Computed values

| Formula | Space group | measured | Theory | Calculated band gap [eV] |
|---|---|---|---|---|
| 3C-SiC | F-43m | band gap 2.3 eV (β, sphalerite, 298 K) | LDA | 1.32 |